According to rev-vdW-DF2, F substituting for one Al atom at a depth of 2.1 Å in Al/Co-terminated CoAl(110) (F relaxes off the site) (remark: magnetic, but relaxed without spin) has a h_F above the clean-surface top atomic plane of -1.28 Å, an off-site displacement of F of 1.14 Å, a shortest d(F–Co) of 2.03 Å, a shortest d(F–Al) of 2.04 Å, a Bader effective charge of F of -0.82 e and a largest shift in a host atom's position of 0.29 Å.
At the rev-vdW-DF2 level, subsurface interstitial F under the Al/Ir-terminated IrAl(110) surface (2.0 F atoms/nm², most stable site 2.15 to 4.3 Å deep) shows a h_F above the clean-surface top atomic plane of -2.65 Å, a shortest d(F–Al) of 1.85 Å, a shortest d(F–Ir) of 2.07 Å and a Bader effective charge of F of -0.91 e.
At the rev-vdW-DF2 level, F substituting for one Co atom at a depth of 0.1 Å in Co/Si-terminated CoSi(100) (F relaxes off the site) (remark: metastable, as the impurity lies lower away from the site) shows a h_F above the clean-surface top atomic plane of 1.12 Å, an off-site displacement of F of 1.84 Å, a shortest d(F–Si) of 1.70 Å, a Bader effective charge of F of -0.87 e and a largest shift in a host atom's position of 0.28 Å.
At the rev-vdW-DF2 level, F in place of one Si atom in the top plane of the Si-terminated hexagonal MoSi2(10-11) surface (F relaxes off the site) (remark: metastable, as the impurity lies lower away from the site) shows a h_F above the clean-surface top atomic plane of 0.51 Å, an off-site displacement of F of 1.57 Å, a shortest d(F–Mo) of 1.96 Å, a Bader effective charge of F of -0.67 e and a largest shift in a host atom's position of 0.14 Å.
According to rev-vdW-DF2, F substituting for one Si atom at a depth of 0.7 Å in Si/Ti-terminated TiSi(210) (axes b < c < a, F relaxes off the site) has a h_F above the clean-surface top atomic plane of 0.33 Å, an off-site displacement of F of 1.39 Å, a shortest d(F–Ti) of 2.00 Å, a Bader effective charge of F of -0.77 e and a largest shift in a host atom's position of 0.12 Å.
According to rev-vdW-DF2, F substituting for one Ru atom at a depth of 1.3 Å in Al-terminated RuAl(100) (F relaxes off the site) (remark: metastable, as the impurity lies over 1 eV lower away from the site) has a h_F above the clean-surface top atomic plane of -2.08 Å, an off-site displacement of F of 1.01 Å, a shortest d(F–Al) of 2.00 Å, a shortest d(F–Ru) of 2.37 Å, a Bader effective charge of F of -0.95 e and a largest shift in a host atom's position of 0.14 Å.
At the rev-vdW-DF2 level, the NiAl(110) slab with one F atom substituted at the Ni site 0.2 Å below its Al/Ni-terminated surface (F relaxes off the site) shows a h_F above the clean-surface top atomic plane of 1.12 Å, an off-site displacement of F of 1.98 Å, a shortest d(F–Al) of 1.89 Å, a Bader effective charge of F of -0.95 e and a largest shift in a host atom's position of 0.11 Å.